When polar orthorhombic (Pca21) ZrO2 with Bi on 18.8% of the cation sites and compensating vacancies on 4.69% of the O sites (stress-free, one quasi-random Zr26Bi6O61 cell) is calculated with PBEsol (remark: not checked against measurements; a more distorted form of the stress-free polar phase is lower), the lattice constant a is 5.351 Å, the lattice constant b is 5.132 Å and the lattice constant c is 5.151 Å.
When a Si atom (in C3H9Si; bonded to 3 C, and to O of the surface) of the adsorbed product of the step O-H* + SiMe3(NMe2) → O-SiMe3* + HNMe2 on amorphous Al2O3 bearing 7.2 OH groups per square nanometer (surface coverage 0.90 nm⁻²) is calculated with PBEsol ΔSCF on r²SCAN+rVV10 geometries (remark: not checked against measurements; one small patch, and a learned potential made the glass; the surface is metastable, as it has a lower form; the product may have lower forms), the core-level Si 2p3/2 binding-energy shift (relative to Si bonded to N and 3 C in gaseous SiMe3(NMe2)) is -0.71 eV.
We ran rev-vdW-DF2 on Al/Sc-terminated Al3Sc(111) with adsorbed Sc(CH3)Cl2 (remark: this method missed its lab check) and found that its formation energy (against Sc(s), CH4(g), HCl(g) and H2(g)) is -4.69 eV.
We ran PBEsol on rescaled r²SCAN geometries on H trapped at a vacancy of Ni in NiAl (space group Pm-3m) (H next to 1 Ni, including the vacancy's formation, H taken from H2 gas, removed Ni referred to the pure element) (remark: not checked against measurements) and found that its solution energy (without zero-point energy) is 1.34 eV and its solution energy (with zero-point energy from r2SCAN) is 1.40 eV.
When the reaction [C5H6O2]H* + Ta(NMe2)5 → [C5H6O2]Ta(NMe2)4* + HNMe2 (Ta(NMe2)5 = pentakis(dimethylamido)tantalum) at a full inhibitor layer of acetylacetone (enol) (bound by Hacac → C5H7O2* + ½ H2; 2.5 per nm²), less one molecule per cell, on clean ruthenium (0001) surface (1.57 nm² surface unit cell) is calculated with r²SCAN+rVV10 (remark: not checked against measurements), the transition-state energy (relative to the separated reactants) is -0.59 eV, the activation barrier (from the adsorbed state) is 0.58 eV, the reaction energy (from the separated reactants to the adsorbed products) is -1.35 eV and the reaction energy (from the separated reactants to the separated products) is -0.51 eV.
When SiI_ads + H_ads → HI_ads + Si_ads on nickel-terminated δ-Ni2Si(100) (lattice constants b < a < c) is calculated with harmonic transition-state theory on r²SCAN+rVV10//rev-vdW-DF2 (remark: the same calculation in rev-vdW-DF2 missed its lab check on barriers; a bond is so stretched that an adsorbate may be little more than its pieces; a lower path, on which other bonds change too, may exist), the log10 of the forward rate constant in s⁻¹ (200 °C, per site at unit coverages) is -2.1, the log10 of the forward rate constant in s⁻¹ (300 °C, per site at unit coverages) is 0.5 and the log10 of the forward rate constant in s⁻¹ (400 °C, per site at unit coverages) is 2.3.
When Rh5Zr3 (space group Cmcm) (r2SCAN-relaxed structure, b < c < a) is calculated with HSE06, the product ρλ of resistivity and mean free path (constant mean free path, along a) is 24.3 ×10⁻¹⁶ Ω m², the product ρλ of resistivity and mean free path (constant mean free path, along b) is 27.5 ×10⁻¹⁶ Ω m², the product ρλ of resistivity and mean free path (constant mean free path, along c) is 28.6 ×10⁻¹⁶ Ω m² and the product ρλ of resistivity and mean free path (constant mean free path, from the conductivity's mean over directions) is 26.7 ×10⁻¹⁶ Ω m².
When a (101) superlattice of rutile TiO2 and SiO2 (2 and 2 cation planes in turn, stress-free, space group P21/c) is calculated with r²SCAN+rVV10 (remark: not checked against measurements), the mean bond length of Ti is 1.927 Å, the shortest bond of Ti is 1.837 Å, the effective coordination number of Ti is 5.8, the largest displacement of Ti from its ideal site is 0.18 Å, the mean bond length of Si is 1.795 Å and the shortest bond of Si is 1.737 Å.
When the aqueous cleavage of the Si-O bond of Si(OSiH3)2(SiH3)-OSiH3 (a cluster model of silicon's native oxide) by HF with H3O⁺ (associative mechanism, 3 additional explicit waters, preformed etchant complex at 1 mol/L) is calculated with r²SCAN-D4/SMD//B3LYP-D4 (remark: this method missed its lab check), the Gibbs energy of the reactant complex relative to the separated reactants (25 °C) is 38.7 kJ/mol, the Gibbs energy of the first transition state relative to the separated reactants (Si-F forms and 3 H transfers, 25 °C) is 62.8 kJ/mol, the Gibbs energy of the first intermediate relative to the separated reactants (adduct, 25 °C) is 53.6 kJ/mol, the Gibbs energy of the second intermediate relative to the separated reactants (adduct, 25 °C) is 52.8 kJ/mol, the Gibbs energy of the second transition state relative to the separated reactants (Si-O breaks, 25 °C) is 63.4 kJ/mol and the Gibbs energy of the product complex relative to the separated reactants (25 °C) is 28.5 kJ/mol.
When [NbOF2(OH)(H2O)2] in aqueous solution (S = 0 state in an octahedral environment) is calculated with ωB97M-V/SMD//B3LYP-D4 with 12 explicit outer waters, the total intrinsic atomic orbital charge on the outer waters is 0.24 e.
We ran transition-state theory on optB88-vdW//r²SCAN+rVV10 on the reaction OH* + BuSH → SBu* + H2O (BuSH = butanethiol) on SiOCH, modeled as methylated amorphous SiO2 with 2.8 Si-CH3 and 1.4 OH per nm² (cell footprint 1.45 nm², gas pressure set to 10 Pa) (remark: r2SCAN+rVV10 missed its lab check on sticking probabilities; one patch of a glass that a learned potential made; the slab may have a lower form; with estimated vibrations) and found that its log10 of the net rate per site in s⁻¹, ignoring competing reactions (150 °C) is -11.5, its log10 of the net rate per site in s⁻¹, ignoring competing reactions (250 °C) is -9.5, its log10 of the net rate per site in s⁻¹, ignoring competing reactions (350 °C) is -8.2 and its log10 of the net rate per site in s⁻¹, ignoring competing reactions (450 °C) is -7.2.
When the SiH2N(C(CH3)(NCH3))(CH3) fragment on Co–Si-terminated CoSi (100) is calculated with rev-vdW-DF2, the net Bader charge on the adsorbate is -0.19 e, the work function change on adsorption (one adsorbate per 1.17 nm²) is -1.15 eV and the highest harmonic wavenumber of the adsorbate is 3048 cm-1.